Calculated properties

compound & space group & system & theory & remark & result \\
\hline
delta-Ni$_5$Ga$_3$ & - & r2SCAN-optimized geometry with lattice parameters c < a < b & DFT-PBEsol & - & ballistic conductance per area (across the (111) plane) 0.586 ×10¹⁵ S/m² \\
ScNi & Pm$\bar{3}$m & - & TASK & not checked against measurements & ballistic conductance per area (across the (001) plane) 0.924 ×10¹⁵ S/m²; ballistic conductance per area (across the (110) plane) 1.05 ×10¹⁵ S/m²; ballistic conductance per area (across the (111) plane) 1.11 ×10¹⁵ S/m²; ballistic conductance per area (mean over all planes) 1.04 ×10¹⁵ S/m² \\
YRu$_2$Ge$_2$ & I4/mmm & structure optimized with r2SCAN & r2SCAN + spin-orbit coupling & - & ballistic conductance per area (across the (001) plane) 0.607 ×10¹⁵ S/m²; ballistic conductance per area (across the (100) plane) 0.435 ×10¹⁵ S/m²; ballistic conductance per area (across the (110) plane) 0.423 ×10¹⁵ S/m²; ballistic conductance per area (across the (101) plane) 0.472 ×10¹⁵ S/m²; ballistic conductance per area (across the (111) plane) 0.429 ×10¹⁵ S/m² \\
niobium tin carbide MAX phase & P6$_3$/mmc & structure optimized with r2SCAN & DFT-PBEsol & - & ballistic conductance per area (across the (0001) plane) 0.476 ×10¹⁵ S/m²; ballistic conductance per area (across the (10-10) plane) 0.732 ×10¹⁵ S/m²; ballistic conductance per area (across the (11-20) plane) 0.721 ×10¹⁵ S/m²; ballistic conductance per area (across the (10-11) plane) 0.725 ×10¹⁵ S/m² \\
BaMg2Pb2 & P4/nmm & r2SCAN structure & r2SCAN + spin-orbit coupling & - & ballistic conductance per area (across the (001) plane) 0.0432 ×10¹⁵ S/m²; ballistic conductance per area (across the (100) plane) 0.281 ×10¹⁵ S/m²; ballistic conductance per area (across the (110) plane) 0.239 ×10¹⁵ S/m²; ballistic conductance per area (across the (101) plane) 0.261 ×10¹⁵ S/m²; ballistic conductance per area (across the (111) plane) 0.231 ×10¹⁵ S/m² \\
tetragonal tin monophosphide & - & - & TASK & not checked against measurements & ballistic conductance per area (across the (001) plane) 0.207 ×10¹⁵ S/m²; ballistic conductance per area (across the (100) plane) 0.768 ×10¹⁵ S/m²; ballistic conductance per area (across the (110) plane) 0.668 ×10¹⁵ S/m²; ballistic conductance per area (across the (101) plane) 0.654 ×10¹⁵ S/m²; ballistic conductance per area (across the (111) plane) 0.622 ×10¹⁵ S/m²; ballistic conductance per area (mean over all planes) 0.587 ×10¹⁵ S/m² \\
Sc$_3$SnB & Pm$\bar{3}$m & structure optimized with r2SCAN & hybrid DFT (HSE06) & - & ballistic conductance per area (across the (001) plane) 0.0964 ×10¹⁵ S/m²; ballistic conductance per area (across the (110) plane) 0.0950 ×10¹⁵ S/m²; ballistic conductance per area (across the (111) plane) 0.0982 ×10¹⁵ S/m² \\
Sr$_3$Al$_2$Sn$_2$ & Immm & r2SCAN-relaxed structure, a < b < c & DFT (r2SCAN) & - & ballistic conductance per area (across the (001) plane) 0.0542 ×10¹⁵ S/m²; ballistic conductance per area (across the (100) plane) 0.213 ×10¹⁵ S/m²; ballistic conductance per area (across the (010) plane) 0.178 ×10¹⁵ S/m²; ballistic conductance per area (across the (110) plane) 0.205 ×10¹⁵ S/m²; ballistic conductance per area (across the (101) plane) 0.208 ×10¹⁵ S/m²; ballistic conductance per area (across the (011) plane) 0.174 ×10¹⁵ S/m² \\